silver tin selenide (Ag3SnSe4) (space group I-42m), Cd incorporated on the Ag sublattice (Cd_Ag) (site 2 of 2), 1 out of 12 | r²SCAN+SOC | density of states within about 0.4 eV of the Fermi level: 0.471 states/eV per atom
CoAu2Cu3Sn6 intermetallic (space group P3m1), neutral missing Sn atom (V_Sn) (site 3 of 6), 36-atom host supercell, chemical potentials taken from the elemental phases | r2SCAN | formation energy: 1.2 eV
SmCd2, (10-10) film, about 9 Å thick | r2SCAN | density of states within about 0.2 eV of the Fermi level: 1.555 states/eV per atom | spin polarisation near the Fermi level: 57.88 % | largest spin moment on one atom: 5.598 μB
Fe3Sr2O3Se2 (space group Pbam), Sb incorporated on the Se sublattice (Sb_Se), 1 out of 8 | PBEsol | density of states within about 0.4 eV of the Fermi level: 0.570 states/eV per atom | spin polarisation near the Fermi level: -41.20 % | net spin moment of the cell: 42.51 μB | largest spin moment on one atom: 3.115 μB